Simulation summary

At the r2SCAN+rVV10 level, the reaction La* + 3 F* + 2 Hacnac(g) → La vacancy + LaF(acnac)2(g) + 2 HF(g) (acnac = 4-iminopent-2-en-2-olate) at a top La atom (originally bonded to 9 F) on LaF3(0001) (1.33 nm² cell) (remark: this method missed its lab check on which materials etch) shows an energy change of the overall reaction per etched atom of 6.50 eV.
At the ωB97M-V//r2SCAN+rVV10 level, the reaction Cu* + Cl* + pyridine(g) → Cu vacancy + CuCl(py)(g) (py = pyridine) at a top Cu atom (originally bonded to 3 Cl) on (110)-oriented CuCl surface (lateral cell area of 1.60 nm²) (remark: not checked against measurements; the whole slab distorted, so it may not be the real surface) shows an energy change of the overall reaction per etched atom of 0.86 eV.
At the ωB97M-V//r2SCAN+rVV10 level, the etch reaction InF3(s) + 2 Hdmae(g) → InF(dmae)2(g) + 2 HF(g) (dmae = 2-dimethylaminoethoxide) of bulk InF3 (R-3c) (remark: only r2SCAN+rVV10 has a lab check's verdict) shows an energy change of the overall reaction per etched atom of 2.16 eV.
According to rev-vdW-DF2//r2SCAN+rVV10, the etch reaction CoO(s) + 2 HCl(g) + 2 NH3(g) → CoCl2(NH3)2(g) + H2O(g) of bulk CoO (Fm-3m) (remark: only r2SCAN+rVV10 has a lab check's verdict; another spin state is close in energy) has an energy change of the overall reaction per etched atom of -1.59 eV.
At the HSE06-D3(BJ)//r2SCAN+rVV10 level, the reaction Sn* + 4 F* + 3 Hacnac(g) → Sn vacancy + SnF(acnac)3(g) + 3 HF(g) (acnac = 4-iminopent-2-en-2-olate) at a top Sn atom (originally bonded to 5 O and 1 F) on fluorine-terminated rutile SnO₂(110) at 9.3 F nm⁻² (lateral cell area of 1.29 nm²) (remark: r2SCAN+rVV10 missed its lab check on which materials etch; sensitive to the slab's thickness) shows an energy change of the overall reaction per etched atom of 5.52 eV.
At the r2SCAN+rVV10 level, the reaction Al* + 3 F* + iPrOH(g) → Al vacancy + AlF2(OiPr)(g) + HF(g) at a top Al atom (originally bonded to 3 F and 3 O) on fluorinated α-Al₂O₃(0001) with 10.2×10¹⁴ F/cm² (with surface reconstruction, 1.37 nm² surface cell) (remark: this method missed its lab check on which materials etch; the surface has many rebuilt forms, and lower ones may exist) shows an energy change of the overall reaction per etched atom of 5.27 eV.
At the r2SCAN+rVV10 level, the reaction Zr* + 4 F* + 4 HNMe2(g) → Zr vacancy + Zr(NMe2)4(g) + 4 HF(g) at a top Zr atom (originally bonded to 6 F) on amorphous-phase ZrF₄ (lateral cell area of 1.39 nm²) (remark: this method missed its lab check on which materials etch; one site of one small amorphous model) shows an energy change of the overall reaction per etched atom of 7.89 eV.
At the HSE06-D3(BJ)//r2SCAN+rVV10 level, the etch reaction MnCl2(s) + 2 SMe2(g) → MnCl2(SMe2)2(g) of bulk solid phase of MnCl₂ (R-3m) (remark: only r2SCAN+rVV10 has a lab check's verdict) shows an energy change of the overall reaction per etched atom of 0.58 eV.